Calculations on monoclinic VLaCa<sub>3</sub>O<sub>6</sub> [C2/c] with r²SCAN yield a largest spin moment on one atom of 1.770 μB.

With PBEsol, we obtain for tetragonal PdCoFe<sub>2</sub> [P4/mmm] a density of states within about 0.2 eV of the Fermi level of 0.714 states/eV per atom, a mean Fermi velocity of 3.348 10⁵ m/s, a spin polarisation near the Fermi level of -58.77 % and a largest spin moment on one atom of 2.831 μB.